DFT results

Compound, Symmetry, System, Method, Remark, Result
monoclinic VGaO4, P2/c, -, PBEsol+DMFT, -, largest lasting moment of a d shell in the paramagnet 0.000 μB; largest instantaneous moment of a d shell 1.444 μB
CN, -, "thin (010)-oriented layer, about 11 Å thick, with Ge for the outermost C", PBEsol+SOC, -, density of states within about 0.2 eV of the Fermi level 0.184 states/eV per atom
Po2Bi2Se, C2/m, -, r2SCAN+D3(BJ), doubtful: the gap is so narrow that the bands may be crossed or inverted, calculated band gap 0.14 eV
GeRhTe3, -, "Rh_Te[0] in a sheet, 30-atom cell, from the pure elements", DFT-HSE06, doubtful: it includes the strain energy of another functional's geometry, defect formation energy 2.90 eV